Compound, Case, Functional, Remark, Initial-state Ga 1s binding energy relative to the average for gallium in the defect-free film [eV], Initial-state Ga 1s core-level binding energy shift relative to the same atom in the defect-free structure [eV]
am-InGaZnO₄, "Ga atom (bonded to 4 O; 2.38 Å from the defect) at interstitial H (charge +1; as a hydroxyl; nearest metals Ga at 2.4 Å, Ga at 2.5 Å, In at 2.5 Å, In at 2.6 Å and Zn at 3.3 Å)", r2SCAN, "not checked against measurements; a learned potential made the glass; without the cell's charged background, about 0.2 eV higher per unit of positive charge; with the core hole its sign may differ", 0.45, 0.37
amorphous Ga2O3, "Ga atom (bonded to 4 O; 3.66 Å from the defect) at an O vacancy (charge 0; the missing O was bonded to 3 Ga; nearest metals Ga at 1.4 Å, Ga at 1.6 Å, Ga at 2.1 Å, Ga at 3.0 Å and Ga at 3.4 Å)", r2SCAN, not checked against measurements; a learned potential made the glass; with the core hole its sign may differ, 0.24, -0.03
amorphous In-Ga-Zn oxide (In:Ga:Zn = 1:1:2), "Ga atom (bonded to 4 O; 2.62 Å from the defect) at interstitial H (charge -1; as a hydroxyl; nearest metals Ga at 2.3 Å, Zn at 2.4 Å, Zn at 2.5 Å, Ga at 2.6 Å and In at 2.8 Å)", r2SCAN, "not checked against measurements; a learned potential made the glass; metals trap two of the electrons, and in HSE06 such forms are almost never as stable as charge +1; includes a lasting rearrangement of the glass; without the cell's charged background, about 0.2 eV higher per unit of positive charge; with the core hole its sign may differ", -0.16, -0.22